First-principles data

We ran PBEsol on HSE06 geometries on the Ge_Y-N_O complex in bixbyite yttrium oxide (charge -1, spin 1/2, on the Y site with 6 O at a mean 2.28 Å, about C1 symmetry, nucleus: Y with 5 O at 2.24 to 2.35 Å and 1 N at 2.30 Å, 3.64 Å from the atom with the most spin) (remark: this charge is never the stable one; the isotropic part lacks core polarization) and found that its isotropic part of the ⁸⁹Y hyperfine tensor is -16.4 MHz and its A_dip(⁸⁹Y) (A∥ = A_iso + 2A_dip) is -1.09 MHz.